Simulation summary

SiH2I–I bond-breaking step SiH2I2* → SiH2I* + I* on Si-terminated NbSi2(10-12) with 3.9 N(CH3)2 nm⁻² preadsorbed, slab cell with a surface area of 1.53 nm² by optB88-vdW//rev-vdW-DF2 (remark: the same calculation in rev-vdW-DF2 missed its lab check on clean surfaces' barriers; the layer rearranges into a higher form than its reference, and a lower one may exist; any barrier to entering the layer is left out; only an estimate, as no saddle converged) => energy of the transition state relative to the gas-phase reactant 0.33 eV